compound & symmetry & case & theory & remark & result \\
\hline
Mn4CoPtNi4 & P4/m & - & HSE06 & not the ground state & computed band gap 0.0 eV \\
LuNi2 & Fd-3m & on the lattice of ScNi2 & PBEsol & - & density of states within about 0.2 eV of the Fermi level 0.538 states/eV per atom; largest spin moment on one atom 0.000 μB \\
Ca2InLaS4 & P2/m, no. 10 & +2.4% biaxial strain parallel to (001) & mBJ & - & computed smallest direct gap 0.504 eV \\
HfIrIn5 & P4/mmm & - & PBEsol & - & density of states within about 0.2 eV of the Fermi level 0.449 states/eV per atom; shear modulus (Hill average) 32.97 GPa; Young's modulus (Hill average) 88.97 GPa; elastic constant C11 155.1 GPa; elastic constant C12 57.36 GPa; elastic constant C13 80.01 GPa \\
AlGaIn2P4 & R3m, no. 160 & - & HSE03 & - & computed smallest direct gap 1.525 eV \\
AlPd6Ta & P4/mmm, no. 123 & ε = +2% along [001], all other strain components zero & r2SCAN & - & density of states within about 0.2 eV of the Fermi level 0.137 states/eV per atom; energy relative to the unstrained cell 5.230 meV/atom; uniaxial stress, positive in tension 5.515 GPa \\
Al6CuRu2 & C2/m, no. 12 & [100] axis strained uniaxially by +2.4% & r2SCAN & - & longest distance from Al to its first shell of neighbours 3.140 Å; mean transverse strain -0.735 % \\
Ir8Re & I4/mmm, no. 139 & - & HSE12 & - & volume 14 Å³/atom \\
FGeSr & R-3m, no. 166 & strained +2.25% in shear between [1-100] and [11-20] & PET-MAD-S 1.6 (machine-learned potential) & - & energy relative to the unstrained cell 1.383 meV/atom; shear stress 0.901 GPa \\
CdPt5Pd2 & I4/mmm & - & MACE-MPA-0 (machine-learned potential) & - & elastic constant C44 82.19 GPa; Poisson's ratio (Hill average) 0.356; longitudinal speed of sound in a polycrystal 3.962 km/s; transverse speed of sound in a polycrystal 1.874 km/s; elastic Debye temperature 249.5 K \\
Cs2F6FeRb & I4/m, no. 87 & - & PET-OMat-S (machine-learned potential) & - & shear modulus (Hill average) 12.00 GPa; Young's modulus (Hill average) 31.85 GPa; elastic constant C11 46.52 GPa; elastic constant C12 26.14 GPa; elastic constant C13 19.19 GPa; elastic constant C33 54.31 GPa \\
Sn4Te10V & P-3m1, no. 164 & [11-20] axis strained uniaxially by -3% & r²SCAN+D3(BJ) & doubtful: it relaxed to a cell whose proportions differ from the given one's by over 8% & density of states within about 0.4 eV of the Fermi level 0.461 states/eV per atom; spin polarisation near the Fermi level 20.00 %; largest spin moment on one atom 1.978 μB; energy relative to the unstrained cell 0.981 meV/atom; uniaxial stress, positive in tension -1.259 GPa \\